Simulation summary

According to DFT-r2SCAN, EuOs2Ge2 (europium osmium germanide) (space group I4/mmm, #139) has a D_calc of 12.20 g/cm³, a ΔE vs. competing phases of 26 meV per atom, an atomization energy per atom of 5.57 eV atom⁻¹ and a density of states at the Fermi level of 0.87 per eV per atom.
At the DFT-r2SCAN level, C1 La1 Si2 V2 (space group P4/mmm, #123) shows a D_calc of 5.48 g/cm³, a ΔE vs. competing phases of 24 meV per atom, an atomization energy per atom of 5.71 eV atom⁻¹ and a density of states at the Fermi level of 0.41 per eV per atom.
At the DFT-r2SCAN level, double perovskite LiBa2OsO6 shows a D_calc of 7.10 g/cm³, a ΔE vs. competing phases of -71 meV per atom, an atomization energy per atom of 5.34 eV atom⁻¹ and a density of states at the Fermi level of 0.37 per eV per atom.
According to DFT-r2SCAN, LaPtSb (space group F-43m) has a D_calc of 9.45 g/cm³ and a ΔE vs. competing phases of 40 meV per atom.
According to r²SCAN+rVV10, KNi2Se2 (potassium nickel selenide) (space group I4/mmm, #139) has a D_calc of 5.30 g/cm³, an atomization energy per atom of 3.86 eV atom⁻¹ and a density of states at the Fermi level of 0.513 per eV per atom.
According to DFT-r2SCAN, MnBe4Zn (space group F-43m) has a D_calc of 4.46 g/cm³, an atomization energy per atom of 3.40 eV atom⁻¹ and a density of states at the Fermi level of 0.184 per eV per atom.
According to r²SCAN+rVV10, Cs2SrSnI6 (cesium strontium tin iodide) (space group P4/mmm, #123) has a D_calc of 4.15 g/cm³, a ΔE vs. competing phases of 58 meV per atom and an atomization energy per atom of 3.00 eV atom⁻¹.
According to DFT-r2SCAN, Co1 Cu1 Lu1 O5 Sr1 (space group P4mm, #99) has a D_calc of 7.18 g/cm³ and an atomization energy per atom of 5.49 eV atom⁻¹.
According to DFT-r2SCAN, Mn5As4 (manganese arsenide) (space group P63/mcm, #193) has a D_calc of 6.48 g/cm³, an atomization energy per atom of 3.29 eV atom⁻¹ and a density of states at the Fermi level of 0.21 per eV per atom.
According to DFT-r2SCAN, ThCoSi2 (thorium cobalt silicide) (space group Cmcm, #63) has a D_calc of 8.39 g/cm³, a ΔE vs. competing phases of -25 meV per atom, an atomization energy per atom of 5.77 eV atom⁻¹ and a density of states at the Fermi level of 0.50 per eV per atom.
At the r²SCAN+D4 level, NbI2Cl (space group P-1) shows a D_calc of 5.17 g/cm³.
At the r²SCAN+rVV10 level, Rb2CuRhCl6 (rubidium copper rhodium chloride) (space group Fm-3m, #225) shows a D_calc of 4.02 g/cm³, a ΔE vs. competing phases of 4 meV per atom and an atomization energy per atom of 3.39 eV atom⁻¹.